- beta-Ga2O3 in C2/m, V on Ga's site, octahedral Ga site, charge +2, no free-carrier scattering, 1e20 defects/cm³: PBEsol (partly with r2SCAN force constants) + T-matrix and Boltzmann transport (remark: the same calculation in r2SCAN missed its lab check on dopants that give free carriers; the change in the bonds probably reaches beyond the atoms calculated; the longest shear waves are probably too slow) average mass-only phonon-defect scattering rate at 1 THz 0.0066 ns⁻¹
- zinc indium gallium oxide (ZnInGaO₄) in R3m, Be on the Ga site (BeGa), modeled as ordered, q = +1 defects at 1E20/cm³, no phonon scattering by electrons or holes: r2SCAN + T-matrix and Boltzmann transport (remark: this method missed its lab check on dopants that give free carriers; the real, disordered material conducts heat much less well) average mass-only phonon-defect scattering rate at 0.5 THz 0.0044 ns⁻¹, average mass-only phonon-defect scattering rate at 1 THz 0.068 ns⁻¹, average mass-only phonon-defect scattering rate at 1.5 THz 0.36 ns⁻¹, average mass-only phonon-defect scattering rate at 2 THz 0.86 ns⁻¹, average mass-only phonon-defect scattering rate at 3 THz 1.4 ns⁻¹, average mass-only phonon-defect scattering rate at 4 THz 3.7 ns⁻¹
- bixbyite In₂O₃ in Ia-3, Cr on the In site (CrIn), C2 In site, q = 0, 3 unpaired spins, 1×10²⁰ defects/cm³: HSE06 (partly with r2SCAN force constants) + T-matrix and Boltzmann transport (remark: the same calculation in r2SCAN missed its lab check; leaves out scattering by the defect's spin or reorientation) average mass-only phonon-defect scattering rate at 0.5 THz 0.0043 ns⁻¹, average mass-only phonon-defect scattering rate at 1 THz 0.066 ns⁻¹, average mass-only phonon-defect scattering rate at 1.5 THz 0.33 ns⁻¹, average mass-only phonon-defect scattering rate at 2 THz 1.0 ns⁻¹, average mass-only phonon-defect scattering rate at 3 THz 5.8 ns⁻¹, average mass-only phonon-defect scattering rate at 4 THz 23 ns⁻¹
- indium arsenide (InAs), Gd on the In site (GdIn), with 1 × 10²⁰ cm⁻³ of charge-neutral defects: PBEsol (partly with r2SCAN force constants) + T-matrix and Boltzmann transport (remark: the same calculation in r2SCAN missed its lab check; the host's gap nearly or wholly closes in this functional) average mass-only phonon-defect scattering rate at 0.5 THz 0.012 ns⁻¹, average mass-only phonon-defect scattering rate at 1 THz 0.56 ns⁻¹, average mass-only phonon-defect scattering rate at 1.5 THz 7.0 ns⁻¹, average mass-only phonon-defect scattering rate at 2 THz 4.2 ns⁻¹